We ran DFT (PBEsol) on monoclinic ZnHg2In3P3S3 (space group Cm) and found that its energy of mixing from HgInPS and ZnInPS in the R3m structure is -4.748 meV/atom.